First-principles data

free monolayer of h-BN, recoil ejection of N from the surface, kick along the outward normal to the N atom, which has 3 N-B bonds to the surface and is outermost, 4.06 nm² cell at 0 K, one trajectory after a recoil of 20.66 eV
functional: r²SCAN molecular dynamics
normal kinetic energy of the N atom at 3.23 fs: 19.25 eV
normal kinetic energy of the N atom at 6.7 fs: 14.93 eV
normal kinetic energy of the N atom at 10.05 fs: 10.54 eV
normal kinetic energy of the N atom at 15.08 fs: 6.01 eV
normal kinetic energy of the N atom at 21.88 fs: 3.05 eV
normal kinetic energy of the N atom at 29.51 fs: 2.09 eV